{"formula": "ordered MoSe0.5S1.5", "case": "ultrathin sheet", "xc": "DFT-LDA", "remark": "doubtful", "VBM depth below vacuum [eV]": 5.79}
{"formula": "ordered Sn0.5Ge0.5S", "case": "ultrathin sheet", "xc": "MS2", "VBM depth below vacuum [eV]": 4.87}
{"formula": "SnBi2Te4", "case": "ultrathin sheet", "xc": "r2SCAN meta-GGA", "VBM depth below vacuum [eV]": 5.23}
{"formula": "ordered GaSe0.5S0.5", "case": "ultrathin sheet", "xc": "DFT (PBEsol)", "remark": "doubtful", "VBM depth below vacuum [eV]": 6.06}
{"formula": "Ge2TeSe", "case": "sheet, +1% uniaxial strain along a shortest lattice vector", "xc": "DFT-LDA", "VBM depth below vacuum [eV]": 4.75}
{"formula": "In2AlGaSe2Te2", "case": "sheet", "xc": "DFT (PBE)", "remark": "doubtful", "VBM depth below vacuum [eV]": 5.61}
{"formula": "ordered Hg0.5Zn0.5Br2", "case": "ultrathin sheet", "xc": "PBE+D3(BJ)", "VBM depth below vacuum [eV]": 6.92}
{"formula": "ordered TiSe1.5S0.5", "case": "ultrathin sheet, in-plane ε_xx = ε_yy = +1.5%", "xc": "HSE06 hybrid DFT", "VBM depth below vacuum [eV]": 6.87}
{"formula": "ordered In0.75Ga0.25Se", "case": "ultrathin sheet", "xc": "DFT (PBEsol)", "remark": "doubtful", "VBM depth below vacuum [eV]": 5.90}
{"formula": "As4Se3S3", "case": "sheet, +2% uniaxial strain along a shortest lattice vector, other dimensions held", "xc": "HSE06 hybrid DFT", "remark": "doubtful", "VBM depth below vacuum [eV]": 6.29}
{"formula": "MoS2", "case": "sheet, +1% uniaxial strain along a shortest lattice vector", "xc": "PBE+SOC", "VBM depth below vacuum [eV]": 5.91}
{"formula": "ordered Hf0.5Zr0.5S2", "case": "ultrathin sheet, uniaxial strain of +1% in the sheet plane, transverse to the shortest primitive vector", "xc": "PBE+SOC", "VBM depth below vacuum [eV]": 6.40}
{"formula": "SnO", "case": "ultrathin sheet, uniaxial Δa/a_0 = +1%, with a the shortest lattice vector", "xc": "DFT-LDA", "VBM depth below vacuum [eV]": 5.69}
{"formula": "HfPtS2Se2", "case": "ultrathin sheet", "xc": "r2SCAN meta-GGA", "remark": "doubtful", "VBM depth below vacuum [eV]": 5.73}
{"formula": "Bi2Te2O", "case": "ultrathin sheet", "xc": "HSE06@PBE", "remark": "doubtful", "VBM depth below vacuum [eV]": 5.21}
{"formula": "Ge2Al2S5", "case": "sheet", "xc": "r2SCAN meta-GGA", "VBM depth below vacuum [eV]": 5.52}
{"formula": "ordered PtS0.5Se1.5", "case": "ultrathin sheet, in-plane ε_xx = ε_yy = +2.4%", "xc": "DFT (PBE)", "remark": "doubtful", "VBM depth below vacuum [eV]": 5.93}
{"formula": "Hf2SnS3Se3", "case": "ultrathin sheet, in-plane ε_xx = ε_yy = -3%", "xc": "DFT (PBEsol)", "remark": "doubtful", "VBM depth below vacuum [eV]": 5.87}
{"formula": "SnPtSe2S2", "case": "ultrathin sheet, in-plane ε_xx = ε_yy = +4.5%", "xc": "DFT (PBE)", "VBM depth below vacuum [eV]": 5.77}
{"formula": "Ge2SSe", "case": "sheet", "xc": "HSE06 hybrid DFT", "VBM depth below vacuum [eV]": 4.46}
{"formula": "Sn3S4Se2", "case": "ultrathin sheet", "xc": "HSE06 hybrid DFT", "VBM depth below vacuum [eV]": 6.71}
{"formula": "MnSb2Se2Te2", "case": "ultrathin sheet", "xc": "r2SCAN meta-GGA", "VBM depth below vacuum [eV]": 5.21}
{"formula": "InTe", "case": "ultrathin sheet, lattice fixed to that of InSe", "xc": "HSE06@PBE", "VBM depth below vacuum [eV]": 5.12}
{"formula": "Bi2Te3", "case": "ultrathin sheet", "xc": "r²SCAN+D3(BJ)", "VBM depth below vacuum [eV]": 5.62}